Computed values

| Crystal | Case | Theory | Remark | Mo–O bond length of the newly formed bond in the product [Å] |
|---|---|---|---|---|
| (101) face of α-cristobalite (SiO2) bearing 4.9 OCH3 groups per square nanometer | reaction Mo(CO)6 → Mo(CO)5* + CO, 1.63 nm² cell | r2SCAN+rVV10 | - | 2.33 |
| ZnO(0001) (wurtzite, hydroxylated, bridging OH 5.6/nm²) | reaction O-H* + MoF6 → O-MoF5* + HF (with that O pulled off the surface in the product's settled form), 1.08 nm² cell | r2SCAN+rVV10 | the polar slab has an unscreened field | 1.72 |
| TiN(111) with a full monolayer of O at the next-layer N lattice sites and 1/3 ML H bonded to O | reaction O-H* + Mo(NtBu)2(NMe2)2 → O-Mo(NtBu)2(NMe2)* + HNMe2 (with further changes of bonds; Mo(NtBu)2(NMe2)2 = bis(tert-butylimido)bis(dimethylamido)molybdenum), 1.62 nm² cell | r2SCAN+rVV10 | other bonds change too | 2.07 |